Simulation summary

In2O3 (space group Pbcn) / SCAN / enthalpy of formation: -1.8 eV per atom; vs experiment: In2O3 (Ia-3): formation enthalpy = -930.9 kJ/mol (298 K)
Cu3 In1 O2 (space group R-3m) / PBEsol / enthalpy of formation: -0.4 eV per atom
As3 In5 Sb2 (space group Cm) / PBE+D3(BJ) (remark: doubtful: it includes the strain energy of another functional's geometry) / enthalpy of formation: -0.1 eV per atom
N3 Ti2 Zr1 (space group C2/c) / MACE-MPA-0 (machine-learned potential) / enthalpy of formation: -1.7 eV per atom